First-principles data

CuZnAs (space group P63mc)
functional: PBEsol
enthalpy of formation: 0.0 eV per atom

Ta2Mn2IrRh3 (space group Fmmm)
functional: PBEsol
enthalpy of formation: -0.4 eV per atom

Br4CsInTl2 (space group P2/m, no. 10)
functional: PET-MAD-S 1.6 (machine-learned potential)
enthalpy of formation: -1.3 eV per atom

Br2ClI3Rb2Zr (space group Cm, no. 8)
functional: LDA
enthalpy of formation: -1.9 eV per atom

Be3MgS3Se (space group P3m1, no. 156)
functional: r²SCAN
enthalpy of formation: -1.2 eV per atom

AlCd2NaS4 (space group I-42m, no. 121)
functional: r²SCAN
enthalpy of formation: -1.1 eV per atom

AuIr2Zn3 (space group P4/mmm, no. 123)
functional: MS0
enthalpy of formation: -0.1 eV per atom

Ag5AsBa2SSe5 (space group Cm, no. 8)
functional: BEEF-vdW
enthalpy of formation: -0.7 eV per atom